DFT results

We ran DFT (r2SCAN) on Ti2Rh5P (Pbam) and found that its formation energy is -0.88 eV per atom. When Pd2YGe2 (P4/nmm) is calculated with DFT (r2SCAN), the electrons per atom (filled shells, Y 4d) is 2.0, the band centre from the Fermi level (filled shells, Y 4d) is -2.45 eV, the electrons per atom (filled shells, Pd 4d) is 9.2, the band centre from the Fermi level (filled shells, Pd 4d) is -3.84 eV, the electrons per atom (filled shells, Ge 4s) is 1.4 and the band centre from the Fermi level (filled shells, Ge 4s) is -9.09 eV. We ran DFT (r2SCAN) on Pt4Sr2Sb3As (P-4m2) and found that its theoretical band gap is 0.00 eV. When C10H12Cl2CuO6 (C2/c) is calculated with r2SCAN+rVV10, the electrons per atom (filled shells, Cu 3d) is 9.2, the band centre from the valence band top (filled shells, Cu 3d) is -2.50 eV, the electrons per atom (filled shells, H 1s) is 0.6, the band centre from the valence band top (filled shells, H 1s) is -5.30 eV, the electrons per atom (filled shells, C 2p) is 2.5 and the band centre from the valence band top (filled shells, C 2p) is -5.58 eV. When Ga4InPt3Sr2 (P-4m2) is calculated with DFT (r2SCAN), the elastic constant (C11) is 121 GPa, the elastic constant (C12) is 65.4 GPa, the elastic constant (C13) is 82.4 GPa, the elastic constant (C33) is 139 GPa, the elastic constant (C44) is 36.2 GPa and the elastic constant (C66) is 20.2 GPa. We ran r2SCAN + spin-orbit coupling on CeNCl (P4/nmm) and found that its valence spin splitting is 0.00 meV, its valence spin splitting coefficient α is 0.00 eV Å, its conduction spin splitting is 0.00 meV and its conduction spin splitting coefficient α is 0.00 eV Å. We ran hybrid DFT (HSE06) on NiLa4Se3 (P2/c) and found that its theoretical band gap is 0.00 eV. When Th9PuO20 (P-1) is calculated with r2SCAN+U, the site moments (Pu) is 3.67 μB. We ran DFT (r2SCAN) on In2NiMg6 (P-62m) and found that its quadrupole coupling size (In) is 214 MHz and its highest NQR line (In) is 35.6 MHz. When Zn6Au2La (P4/mmm) is calculated with DFT (r2SCAN), the interband ε2 (0.5 eV) is 44, the interband ε2 (0.75 eV) is 45, the interband ε2 (1 eV) is 36, the interband ε2 (1.25 eV) is 30, the interband ε2 (1.5 eV) is 23 and the interband ε2 (2 eV) is 34. When CuLi6B4O10 (P-1) is calculated with r2SCAN shifted to the HSE06 gap, the refractive index at 589 nm (at 21° from a) is 1.51, the refractive index at 589 nm (at 26° from b) is 1.61 and the refractive index at 589 nm (at 15° from c) is 1.64. When PaP2O6F2 (P-3m1) is calculated with r2SCAN+rVV10, the electron mass (in the ab plane) is 4.1 m_e.